{"formula": "Y3ScAg2", "sg": "P4/mmm", "case": "(110) surface, 10.1 Å film", "xc": "DFT (r2SCAN)", "WF [eV]": 3.11}
{"formula": "tetragonal AlCuZn2", "sg": "No. 139", "case": "(100) face, 7.5 Å thin film", "xc": "rev-vdW-DF2", "WF [eV]": 4.62}
{"formula": "BaFeRhAs2", "sg": "I-4m2", "case": "(100) surface, 6.0 Å film", "xc": "DFT (r2SCAN)", "WF [eV]": 3.45}
{"formula": "CuPd8", "case": "(110)-oriented film, t_film ≈ 12 Å, surface ∥ parent {100}_cubic, outermost Pd → Ni", "xc": "DFT (PBEsol)", "WF [eV]": 4.84}
{"formula": "Pt2B", "case": "(010) film, about 8 Å thick, with Ni for the outermost Pt", "xc": "TM", "WF [eV]": 4.72}
{"formula": "tetragonal AgPd2Sr2", "sg": "No. 127", "case": "(100) face, 11.1 Å thin film", "xc": "WC", "WF [eV]": 1.66}
{"formula": "rhombohedral C4Nb2TaW", "sg": "No. 160", "case": "(11-20) face, 7.8 Å thin film", "xc": "rev-vdW-DF2", "WF [eV]": 4.39}
{"formula": "Hf4GaAsN2", "sg": "P-6m2", "case": "(11-20) surface, 6.6 Å film", "xc": "DFT (r2SCAN)", "WF [eV]": 3.44}
{"formula": "CaCo2BP", "sg": "I4mm", "case": "(100) surface, 7.2 Å film", "xc": "DFT (r2SCAN)", "WF [eV]": 4.14}
{"formula": "Ti2PdZn", "sg": "I4/mmm", "case": "(100) surface, 7.7 Å film", "xc": "DFT (PBEsol)", "WF [eV]": 4.02}
{"formula": "B19 MoPt", "case": "(110) face, 8.1 Å thin film", "xc": "DFT (PBEsol)", "WF [eV]": 4.62}
{"formula": "AuSn", "sg": "Pnma", "case": "(001) surface, 8.3 Å film", "xc": "hybrid DFT (HSE06)", "WF [eV]": 4.41}
{"formula": "monoclinic Ga2In2La3", "sg": "No. 12", "case": "(010) face, 6.2 Å thin film", "xc": "hybrid DFT (HSE06)", "WF [eV]": 3.25}
{"formula": "monoclinic Ir7Rh3", "sg": "No. 12", "case": "(010) face, 7.6 Å thin film", "xc": "OFR2", "WF [eV]": 5.41}
{"formula": "NiSi", "sg": "P4/mmm", "case": "(110) surface, 9.2 Å film", "xc": "DFT (r2SCAN)", "WF [eV]": 4.82, "measured": "NiSi (Pnma): work function = 4.7 eV"}
{"formula": "tetragonal BaIr2Sn2", "sg": "No. 139", "case": "(100) face, 6.7 Å thin film", "xc": "optB88-vdW", "WF [eV]": 3.12}